Simulation summary

We ran transition-state theory on ωB97M-V//r2SCAN+rVV10 on the reaction O-H* + MoO2Cl2 → O-MoO2Cl* + HCl at a full inhibitor layer of butanethiol (bound by BuSH + OH* → C4H9S* + H2O; 4.1 per nm²), less one molecule per cell, on native oxide of tungsten, modeled as amorphous WO3 with 4.1 OH per nm² (10 Pa gas pressure, 1.46 nm² cell) (remark: not checked against measurements; one patch of a glass that a learned potential made; with estimated vibrations) and found that its log10 of the net rate per site in s⁻¹, ignoring competing reactions (250 °C) is -5.1, its log10 of the net rate per site in s⁻¹, ignoring competing reactions (400 °C) is -4.1 and its log10 of the net rate per site in s⁻¹, ignoring competing reactions (550 °C) is -3.5.
We ran HSE06 on r2SCAN+rVV10 geometries on a free-standing (011) film of 8 cation layers cut from polar orthorhombic (Pca21) HfO2 (polar axis c, with 1 × (O²⁻ added on the positive face and O²⁻ taken off on the negative face) per 37 Å² cell) (remark: not checked against measurements; it may have no barrier to the lower form; only metastable) and found that its vacuum level at the polarization's positive face minus that at its negative face is 1.81 eV.
We ran rev-vdW-DF2 on Al(N(CH3)2)(CH3) adsorbed on Mo(110) (remark: this method missed its lab check) and found that its formation energy (against Al(s), CH4(g), NH3(g) and H2(g)) is 0.13 eV.
We ran HSE06 on an O vacancy close to the interface between Al2O3 and 4H-SiC(0001) (4H-SiC(0001)/a-Al2O3, Si face, interface 1, 3.4 Å into a-Al2O3, site coordinated by 3 Al) (remark: one site in one model) and found that its net spin moment (charge state +2) is 0.00 μB and its shortest distance across the vacancy, Al-Al (charge state +2) is 3.98 Å.
When a Nb dopant on an Al site in alpha-Al2O3 (charge +2, atom: O with 1 Nb at 1.89 Å and 3 Al at 1.90 to 2.08 Å, 1.9 Å from the defect) is calculated with r2SCAN ΔSCF (remark: such values missed their lab check), the core-level O 1s binding-energy shift (relative to the perfect crystal) is 1.48 eV, the initial-state part of the O 1s shift (relative to the perfect crystal) is 2.15 eV and the final-state (screening) part of the O 1s shift (relative to the perfect crystal) is -0.67 eV.
When the aqueous cleavage of the In-O bond of In(OH)2(H2O)-OZn(OH)(H2O)2 (a cluster model of an oxide of In, Ga, Zn or Sn, such as IGZO or ITO) by F⁻ (3 further explicit waters, etchant at 1 mol/L, a path on which the metal first binds the new group) is calculated with LC-ωPBE-D3(BJ)/SMD//B3LYP-D4 (remark: this method missed its lab check; includes the metal's uptake of water; the metal may hold too few waters; forms with a further bridge, which can be much lower, were left out), the Gibbs energy of the reactant complex relative to the separated reactants (25 °C) is 7.1 kJ/mol, the Gibbs energy of the first transition state relative to the separated reactants (In-F forms, 25 °C) is 31.4 kJ/mol, the Gibbs energy of the intermediate relative to the separated reactants (with the bond whole and a new group other than water on the metal, 25 °C) is 6.0 kJ/mol, the Gibbs energy of the second transition state relative to the separated reactants (In-O breaks, 25 °C) is 39.1 kJ/mol and the Gibbs energy of the product complex relative to the separated reactants (25 °C) is 11.5 kJ/mol.
We ran harmonic transition-state theory on RPBE//rev-vdW-DF2 on the elementary step CH3* → CH2* + H* on β-Mo2N(001) (Mo/N termination) and found that its log10 of the forward rate constant in s⁻¹ (200 °C) is 6.2, its log10 of the forward rate constant in s⁻¹ (300 °C) is 7.4, its log10 of the forward rate constant in s⁻¹ (400 °C) is 8.3 and its log10 of the backward rate constant in s⁻¹ (300 °C, per site at unit coverages) is 5.8.
We ran HSE06 on r2SCAN geometries on a Ga atom (bonded to 4 O at 1.82 to 1.97 Å) in amorphous InGaZnO4 of low density (4.75 g/cm³) (defect-free, quenched sample 1) (remark: such values missed their lab check; a learned potential made the glass) and found that its quadrupole coupling C_Q of ⁷¹Ga is 19.9 MHz.